{"compound": "ReNiPdSe6", "space_group": "P312, No. 149", "method": "rev-vdW-DF2", "volume [Å³/atom]": 19.7}
{"compound": "Ti4GePN2", "space_group": "P-6m2, No. 187", "system": "same cell size and shape as V4GePN2", "method": "r2SCAN-L", "theoretical band gap [eV]": 0.00}
{"compound": "Zr4AuZn3", "space_group": "P4/mmm, No. 123", "method": "r2SCAN+SOC", "energy of formation [eV/atom]": -0.37}
{"compound": "LiSrBi", "space_group": "P4/nmm, No. 129", "method": "PET-OMat-S (machine-learned potential)", "energy of formation [eV/atom]": -0.81}
{"compound": "Cs2Rb2TeHI", "space_group": "Imm2, No. 44", "method": "PET-MAD-S 1.6+D3(BJ) (machine-learned potential)", "shear modulus (Hill average) [GPa]": 5.97, "Young's modulus (Hill average) [GPa]": 15.36, "highest zone-centre vibration of the computed cell [cm⁻¹]": 660.3, "energy of mixing from Cs4TeHI and Rb4TeHI in the I4mm structure [meV/atom]": 11.03, "Poisson's ratio (Hill average)": 0.286, "longitudinal speed of sound in a polycrystal [km/s]": 2.278}
{"compound": "ZrRuAl2", "space_group": "F-43m, No. 216", "method": "r2SCAN meta-GGA", "elastic constant C44 [GPa]": 97.12, "Poisson's ratio (Hill average)": 0.365}
{"compound": "La2PtPdP2", "space_group": "P-6m2, No. 187", "system": "ε_biax = +2% in the (0001) plane", "method": "r2SCAN meta-GGA", "remark": "without LO-TO splitting", "top optical phonon [cm-1]": 244}
{"compound": "TiSi3C4", "space_group": "P3m1, No. 156", "system": "P = 2.5 GPa", "method": "r2SCAN meta-GGA", "lowest optical phonon at the zone centre (negative if imaginary) [cm⁻¹]": 117.5, "mean lattice thermal conductivity at 300 K [W/(m K)]": 142.1, "lattice thermal conductivity across the c axis at 300 K [W/(m K)]": 184.5, "lattice thermal conductivity along the c axis at 300 K [W/(m K)]": 57.36, "mean lattice thermal conductivity at 300 K with a single isotope of each element [W/(m K)]": 161.7}
{"compound": "Cs2RbKF4", "space_group": "P2/m, No. 10", "method": "optPBE-vdW", "volume [Å³/atom]": 24.6}
{"compound": "Mg3ZnO4", "space_group": "Cmmm", "system": "+1.2% biaxial strain in the (001) plane", "method": "MS1", "volume [Å³/atom]": 9.7}
{"compound": "SnBiF5", "space_group": "C2/c", "method": "WC", "mean electron mass [m_e]": 0.50}
{"compound": "GaSiCN", "space_group": "P3m1", "method": "TM", "energy of formation [eV/atom]": -0.48}
{"compound": "LiInGe2O6", "space_group": "R3, No. 146", "method": "DFT (PBEsol)", "energy of formation [eV/atom]": -1.72}
{"compound": "Pt5Au", "space_group": "P4/mmm, No. 123", "method": "SevenNet-0 (machine-learned potential)", "remark": "without LO-TO splitting", "top optical phonon [cm-1]": 128}
{"compound": "YTi2Ga4", "space_group": "I4/mmm, No. 139", "method": "vdW-DF3-opt2", "energy of formation [eV/atom]": -0.57}
{"compound": "AuGeTe4", "space_group": "C2/m, No. 12", "system": "ε_biax = +1.2% in the (010) plane", "method": "DFT (PBEsol)", "density of states within about 0.2 eV of the Fermi level [states/eV per atom]": 0.536, "energy relative to the unstrained cell [meV/atom]": 2.132, "mean in-plane stress, positive in tension [GPa]": 1.069}
{"compound": "NbV2Mn3Al6", "space_group": "Imm2, No. 44", "method": "SCAN+rVV10", "mean electron mass [m_e]": 0.58}
{"compound": "Ti3NbAl2N2", "space_group": "P3m1, No. 156", "method": "DFT (PBEsol)", "energy of formation [eV/atom]": -1.18}
{"compound": "Cd2HgZnTe4", "space_group": "P3m1, No. 156", "method": "DFT (PBEsol)", "remark": "doubtful: the gap is so narrow that the bands may be inverted", "hole mass (harmonic mean over directions) [m_e]": 0.070}
{"compound": "Ta2WMoP4", "space_group": "Pmm2", "method": "DFT (PBEsol)", "lowest optical phonon at the zone centre (negative if imaginary) [cm⁻¹]": 73.89, "electron-phonon coupling constant λ": 0.280, "electrons' mean free path at 300 K [nm]": 7.871}
{"compound": "ZnAlSbTe", "space_group": "R3m, No. 160", "system": "uniaxial strain ε = -1% along [1-100]", "method": "PET-OMat-S (machine-learned potential)", "energy relative to the unstrained cell [meV/atom]": 0.568, "uniaxial stress, positive in tension [GPa]": -0.630}
{"compound": "SnGeAs2", "space_group": "I-42d, No. 122", "method": "HSE06 hybrid DFT", "theoretical band gap [eV]": 0.00}
{"compound": "Na2ScInI6", "space_group": "R3, No. 146", "method": "DFT (PBEsol)", "energy of formation [eV/atom]": -1.25}
{"compound": "Sn5S2Se2Te", "space_group": "R3m", "method": "HSE06 hybrid DFT", "theoretical smallest direct gap [eV]": 0.337, "hole mass (harmonic mean over directions) [m_e]": 0.201}